Computed values

At the PBEsol+DMFT at 600 K with a fixed double counting, paramagnetic level, TiFeCo4Si2 (I41/amd) (double counting: fixed, kelvin: 600) shows a paramagnet's gap by DMFT of 0.0 eV, a paramagnet's largest lasting local moment along one axis by DMFT of 2.5 μB and a largest instantaneous local moment along one axis by DMFT of 2.67 μB. At the PBEsol+DMFT at 600 K with a fixed double counting, paramagnetic level, Mn3Os (Immm) (double counting: fixed, kelvin: 600) shows a paramagnet's gap by DMFT of 0.0 eV, a paramagnet's largest lasting local moment along one axis by DMFT of 3.2 μB and a largest instantaneous local moment along one axis by DMFT of 3.45 μB. At the PBEsol+DMFT at 600 K with a fixed double counting, paramagnetic level, Ti4AlCO2 (P6_3/mmc) shows a paramagnet's gap by DMFT of 0.0 eV, a mass enhancement by DMFT of 1.2, an electronic heat capacity coefficient γ by DMFT, per formula unit of 14.3 mJ/(mol K²), a largest instantaneous local moment along one axis by DMFT of 1.61 μB and a paramagnet's largest lasting local moment along one axis by DMFT of 0.2 μB. According to PBEsol+DMFT at 600 K with J = 0.3 eV, paramagnetic, Sr2NiRuO6 (I4/m) (j: 0.3, double counting: following, kelvin: 600) has a paramagnet's gap by DMFT of 0.0 eV, a paramagnet's largest lasting local moment along one axis by DMFT of 1.4 μB and a largest instantaneous local moment along one axis by DMFT of 2.01 μB. At the PBEsol+DMFT at 600 K, paramagnetic level, K2NiPdF6 (P4/m) (double counting: following, kelvin: 600) shows a paramagnet's gap by DMFT of 4.0 eV, a paramagnet's largest lasting local moment along one axis by DMFT of 1.9 μB and a largest instantaneous local moment along one axis by DMFT of 1.95 μB. According to PBEsol+DMFT at 600 K with a fixed double counting, paramagnetic, NbMnBe (Pnma) has a paramagnet's gap by DMFT of 0.0 eV, a mass enhancement by DMFT of 1.9, an electronic heat capacity coefficient γ by DMFT, per formula unit of 11.5 mJ/(mol K²), a largest instantaneous local moment along one axis by DMFT of 2.33 μB and a paramagnet's largest lasting local moment along one axis by DMFT of 1.1 μB. At the PBEsol+DMFT at 300 K with a fixed double counting, paramagnetic level, Co5Ga3 (P4/mmm) (double counting: fixed, kelvin: 300) shows a paramagnet's gap by DMFT of 0.0 eV, a mass enhancement by DMFT of 3.1, an electronic heat capacity coefficient γ by DMFT, per formula unit of 146.7 mJ/(mol K²), a paramagnet's largest lasting local moment along one axis by DMFT of 0.7 μB and a largest instantaneous local moment along one axis by DMFT of 1.56 μB. According to PBEsol+DMFT at 600 K with a fixed double counting, paramagnetic, Lu2Ni12P7 (P-6) has a paramagnet's gap by DMFT of 0.0 eV, a mass enhancement by DMFT of 1.3, an electronic heat capacity coefficient γ by DMFT, per formula unit of 28.7 mJ/(mol K²), a largest instantaneous local moment along one axis by DMFT of 1.01 μB and a paramagnet's largest lasting local moment along one axis by DMFT of 0.1 μB. According to PBEsol+DMFT at 600 K with a fixed double counting, paramagnetic, KNi2Te2 (I4/mmm) (double counting: fixed, kelvin: 600) has a paramagnet's gap by DMFT of 0.0 eV, a mass enhancement by DMFT of 1.8, an electronic heat capacity coefficient γ by DMFT, per formula unit of 24.3 mJ/(mol K²), a paramagnet's largest lasting local moment along one axis by DMFT of 0.3 μB and a largest instantaneous local moment along one axis by DMFT of 1.02 μB. At the PBEsol+DMFT at 600 K with a fixed double counting, paramagnetic level, LiMn6Bi6 (P-62m) (double counting: fixed, kelvin: 600) shows a paramagnet's gap by DMFT of 0.0 eV, a paramagnet's largest lasting local moment along one axis by DMFT of 3.7 μB and a largest instantaneous local moment along one axis by DMFT of 3.77 μB. At the PBEsol+DMFT at 600 K, paramagnetic level, LiCuFe4O8 (R3m) (double counting: following, kelvin: 600) shows a paramagnet's gap by DMFT of 0.0 eV, a paramagnet's largest lasting local moment along one axis by DMFT of 4.7 μB and a largest instantaneous local moment along one axis by DMFT of 4.69 μB. According to PBEsol+DMFT at 600 K with U = 6.5 eV, paramagnetic, Mn2O(SO4) (I4_1/amd) (u: 6.5, double counting: following, kelvin: 600) has a paramagnet's gap by DMFT of 4.0 eV, a paramagnet's largest lasting local moment along one axis by DMFT of 4.8 μB and a largest instantaneous local moment along one axis by DMFT of 4.86 μB. According to PBEsol+DMFT at 600 K with U = 8 eV, paramagnetic, Na2RhO3 (C2/m) (u: 8.0, double counting: following, kelvin: 600) has a paramagnet's gap by DMFT of 0.0 eV, a mass enhancement by DMFT of 2.1, an electronic heat capacity coefficient γ by DMFT, per formula unit of 34.6 mJ/(mol K²), a paramagnet's largest lasting local moment along one axis by DMFT of 0.6 μB and a largest instantaneous local moment along one axis by DMFT of 1.40 μB. At the PBEsol+DMFT at 600 K with a fixed double counting, paramagnetic level, Mn5Co8Ge3 (Pm-3m) (double counting: fixed, kelvin: 600) shows a paramagnet's gap by DMFT of 0.0 eV, a paramagnet's largest lasting local moment along one axis by DMFT of 3.5 μB and a largest instantaneous local moment along one axis by DMFT of 3.68 μB. At the PBEsol+DMFT at 600 K with a fixed double counting, paramagnetic level, FeCoGaGe (F-43m) (double counting: fixed, kelvin: 600) shows a paramagnet's gap by DMFT of 0.0 eV, a mass enhancement by DMFT of 1.7, an electronic heat capacity coefficient γ by DMFT, per formula unit of 9.6 mJ/(mol K²), a paramagnet's largest lasting local moment along one axis by DMFT of 0.5 μB and a largest instantaneous local moment along one axis by DMFT of 1.75 μB. According to PBEsol+DMFT at 600 K with a fixed double counting, paramagnetic, VCo5Pt2 (Amm2) (double counting: fixed, kelvin: 600) has a paramagnet's gap by DMFT of 0.0 eV, a mass enhancement by DMFT of 2.0, an electronic heat capacity coefficient γ by DMFT, per formula unit of 89.0 mJ/(mol K²), a paramagnet's largest lasting local moment along one axis by DMFT of 0.9 μB and a largest instantaneous local moment along one axis by DMFT of 1.89 μB. At the PBEsol+DMFT at 600 K, paramagnetic level, CrH (P6_3/mmc) (kelvin: 600) shows a paramagnet's gap by DMFT of 0.0 eV, a mass enhancement by DMFT of 1.9, an electronic heat capacity coefficient γ by DMFT, per formula unit of 5.5 mJ/(mol K²), a lasting local moment by DMFT of 0.8 μB and an instantaneous local moment by DMFT of 2.32 μB. As measured, NiO (Fm-3m) has a band gap of 4.2 eV (probably from optical gap). At the PBEsol+DMFT at 600 K, paramagnetic level, NiO (Fm-3m) (double counting: following, kelvin: 600) shows a paramagnet's gap by DMFT of 4.3 eV, a paramagnet's largest lasting local moment along one axis by DMFT of 1.9 μB and a largest instantaneous local moment along one axis by DMFT of 1.91 μB. At the PBEsol+DMFT at 600 K with U = 3.5 eV and a fixed double counting, paramagnetic level, Rh2CoGe (I4/mmm) (u: 3.5, double counting: fixed, kelvin: 600) shows a paramagnet's gap by DMFT of 0.0 eV, a paramagnet's largest lasting local moment along one axis by DMFT of 1.8 μB and a largest instantaneous local moment along one axis by DMFT of 2.02 μB. According to PBEsol+DMFT at 600 K with a fixed double counting, paramagnetic, ScNi4B2 (P42/mnm) (double counting: fixed, kelvin: 600) has a paramagnet's gap by DMFT of 0.0 eV, a mass enhancement by DMFT of 1.2, an electronic heat capacity coefficient γ by DMFT, per formula unit of 8.3 mJ/(mol K²), a paramagnet's largest lasting local moment along one axis by DMFT of 0.0 μB and a largest instantaneous local moment along one axis by DMFT of 1.05 μB. According to PBEsol+DMFT at 600 K with a fixed double counting, paramagnetic, V2SbTe (Pmm2) (double counting: fixed, kelvin: 600) has a paramagnet's gap by DMFT of 0.0 eV, a paramagnet's largest lasting local moment along one axis by DMFT of 2.1 μB and a largest instantaneous local moment along one axis by DMFT of 2.68 μB. At the PBEsol+DMFT at 600 K with a fixed double counting, paramagnetic level, C15 HfFe2 (Fd-3m) (double counting: fixed, kelvin: 600) shows a paramagnet's gap by DMFT of 0.0 eV, a mass enhancement by DMFT of 2.1, an electronic heat capacity coefficient γ by DMFT, per formula unit of 33.6 mJ/(mol K²), a paramagnet's largest lasting local moment along one axis by DMFT of 0.9 μB and a largest instantaneous local moment along one axis by DMFT of 2.02 μB. At the PBEsol+DMFT at 600 K, paramagnetic level, CrSiO3(OH) (Pm) (double counting: following, kelvin: 600) shows a paramagnet's gap by DMFT of 2.8 eV, a paramagnet's largest lasting local moment along one axis by DMFT of 2.9 μB and a largest instantaneous local moment along one axis by DMFT of 3.07 μB. According to PBEsol+DMFT at 600 K, paramagnetic, LiCo2Mn3O8 (C2/m) (double counting: following, kelvin: 600) has a paramagnet's gap by DMFT of 1.9 eV, a paramagnet's largest lasting local moment along one axis by DMFT of 3.9 μB and a largest instantaneous local moment along one axis by DMFT of 3.98 μB. At the PBEsol+DMFT at 600 K, paramagnetic level, Ba2VO4 (I4/mmm) (double counting: following, kelvin: 600) shows a paramagnet's gap by DMFT of 0.0 eV, a paramagnet's largest lasting local moment along one axis by DMFT of 1.0 μB and a largest instantaneous local moment along one axis by DMFT of 1.56 μB. According to PBEsol+DMFT at 600 K with U = 7.4 eV and a fixed double counting, paramagnetic, Co2Be (I4/mcm) (u: 7.4, double counting: fixed, kelvin: 600) has a paramagnet's gap by DMFT of 0.0 eV, a mass enhancement by DMFT of 2.1, an electronic heat capacity coefficient γ by DMFT, per formula unit of 55.5 mJ/(mol K²), a paramagnet's largest lasting local moment along one axis by DMFT of 0.6 μB and a largest instantaneous local moment along one axis by DMFT of 1.50 μB. According to PBEsol+DMFT at 600 K with a fixed double counting, paramagnetic, HfFeSi (Pnma) has a paramagnet's gap by DMFT of 0.0 eV, a mass enhancement by DMFT of 1.3, an electronic heat capacity coefficient γ by DMFT, per formula unit of 3.6 mJ/(mol K²), a largest instantaneous local moment along one axis by DMFT of 1.75 μB and a paramagnet's largest lasting local moment along one axis by DMFT of 0.2 μB. At the PBEsol+DMFT at 1200 K with a fixed double counting, paramagnetic level, Fe3Pt (I4/mmm) (double counting: fixed, kelvin: 1200) shows a paramagnet's gap by DMFT of 0.0 eV, a paramagnet's largest lasting local moment along one axis by DMFT of 2.4 μB and a largest instantaneous local moment along one axis by DMFT of 2.67 μB. According to PBEsol+DMFT at 600 K, paramagnetic, Li3MnN2 (Ibam) (double counting: following, kelvin: 600) has a paramagnet's gap by DMFT of 0.0 eV, a paramagnet's largest lasting local moment along one axis by DMFT of 2.0 μB and a largest instantaneous local moment along one axis by DMFT of 2.67 μB. At the PBEsol+DMFT at 600 K, paramagnetic level, FeTaO4 (I4_1md) (double counting: following, kelvin: 600) shows a paramagnet's gap by DMFT of 2.9 eV, a paramagnet's largest lasting local moment along one axis by DMFT of 4.7 μB and a largest instantaneous local moment along one axis by DMFT of 4.73 μB. As measured, MnNiSb (C1_b half-Heusler, F-43m) has a band gap of 0 eV (metallic, no gap). At the PBEsol+DMFT at 1200 K with a fixed double counting, paramagnetic level, half-Heusler MnNiSb (double counting: fixed, kelvin: 1200) shows a paramagnet's gap by DMFT of 0.0 eV, a paramagnet's largest lasting local moment along one axis by DMFT of 3.7 μB and a largest instantaneous local moment along one axis by DMFT of 3.83 μB. At the PBEsol+DMFT at 600 K with a fixed double counting, paramagnetic level, MnAlSi (Fdd2) (double counting: fixed, kelvin: 600) shows a paramagnet's gap by DMFT of 0.4 eV, a paramagnet's largest lasting local moment along one axis by DMFT of 0.1 μB and a largest instantaneous local moment along one axis by DMFT of 1.90 μB.